Computed values

Calculations on ScTiPd2Sn2 (P-4m2) with DFT (LDA) yield a shear modulus of elasticity of 39 GPa and a modulus of elasticity in tension of 106 GPa. With DFT (r2SCAN), we obtain for N12 Pt2 Ti13 (P-3m1) a magnetic moment per atom of 0.00 Bohr magnetons per atom. With DFT (r2SCAN), we obtain for a (0001)-oriented Ca3 Cr1 N3 surface (P6_3/m) (nonmagnetic calculation) a surface formation energy of 0.82 J/m2. Calculations on B2 O11 Se1 U2 (P-1) with r2SCAN+D4 yield a mass per unit volume of 5.44 g/cm3 and an energy above the lowest-energy combination of other phases of 24 meV per atom. Calculations on ScAlTeO6 (P42nm) with r2SCAN+rVV10, averaged at 300 K yield an average hole effective mass of 1.77 mₑ. Calculations on Al1 Ge3 Ti2 (Amm2) with DFT (r2SCAN) yield a mean atomic volume of 15.8 Å^3/atom. Calculations on a (010)-oriented Cd6 Mg14 Se35 Sn1 Zn14 surface (Cm) with DFT (r2SCAN) yield a surface formation energy of 0.35 J/m2. Calculations on the (001) surface of CuScTi11O24 (P-1) (on: cation) with r2SCAN+U yield an adsorption energy E_ads of CO on a surface metal or metalloid cation of -1.35 eV, an adsorption energy E_ads of H2O on a surface metal or metalloid cation of -0.94 eV and an E_ads(CO) − E_ads(H2O) on a metal or metalloid ion of -0.41 eV. Calculations on Mn1 Pd3 Te8 (C2/m) with r2SCAN+rVV10 yield a mass per unit volume of 7.74 g/cm3, an energy above the lowest-energy combination of other phases of 18 meV per atom, a cohesive energy per atom of 3.42 eV per atom and a Fermi-level density of states of 0.48 per eV per atom. With DFT (r2SCAN), we obtain for a (001)-oriented Ba1 N2 Ti1 surface (P4/nmm) an ionization potential (semilocal DFT) of 1.79 eV and an EA (semi-local DFT) of 0.78 eV. With r2SCAN+rVV10, we obtain for a (110)-oriented Ag2 Rb2 S1 Te1 surface (Pmma) (atoms: as cut) an ionization potential (semilocal DFT) of 3.95 eV and an EA (semi-local DFT) of 2.78 eV. With r2SCAN+D4, we obtain for Po1 Sb4 Te2 (R-3m) a formation energy of 0.00 eV per atom. With hybrid DFT (HSE06), we obtain for BiCuS (P1) a calculated band gap of 0.13 eV. Calculations on Ni2RhP2 (Cmcm) with DFT (r2SCAN) yield a calculated band gap of 0.00 eV. With DFT (r2SCAN), we obtain for magnesium bismuthate (P321) a magnetic moment per atom of 0.00 Bohr magnetons per atom. As measured, Al2O3 (α (sapphire), R-3c) has a band gap of 8.8 eV. Calculations on Rh2O3(II)-type aluminum oxide with hybrid DFT (HSE06) yield a calculated direct band gap of 7.50 eV. With HSE06+D3, we obtain for lanthanum(III) selenide (Pnma) a magnetic moment per atom of 0.00 Bohr magnetons per atom. With r2SCAN+rVV10, we obtain for Al3 C3 Y1 (P6_3/mmc) a shear modulus of elasticity of 147 GPa and a modulus of elasticity in tension of 343 GPa. With hybrid DFT (HSE06), we obtain for Ge7 O16 Po1 (P2) a formation energy of -1.53 eV per atom. Calculations on a (001)-oriented Cl10 Cr2 F2 K1 Tl3 V2 surface (P1) with DFT (r2SCAN) (remark: may be polar) yield a surface formation energy of 0.39 J/m2. Calculations on a (211)-oriented Ba1 Ga1 Mg4 surface (Pmma) with DFT (r2SCAN) yield a surface formation energy of 0.63 J/m2. With DFT (r2SCAN), we obtain for Co1 Ge1 Te1 (Pbca) a mean atomic volume of 17.7 Å^3/atom. Calculations on Cu1 Rb2 Se2 Te2 V1 (C2/c) with r2SCAN+rVV10 yield a mean atomic volume of 31.8 Å^3/atom. With DFT (r2SCAN), we obtain for Ta2Co3Ru (P63/mmc) a site magnetic moment (max.) of 1.51 μ_B, a magnetization of 0.00 T, an absolute DOS spin polarization at EF of 0.00 % and an E(lowest non-FM order) − E(FM) of -31 meV per magnetic atom.